DFT results

HISS predicts that interstitial H in amorphous InGaZnO4 (cooled at 3 K/ps) (168-atom sample no. 8, Fermi level at the conduction band minimum, against ½H2) (remark: a learned potential made the glass; not checked against measurements) has a min. E_f over sites (charge state +1) of -0.53 eV and a ΔEf(q = -1) at the lowest-energy site, with q = -1 limited to the hydride of 0.30 eV.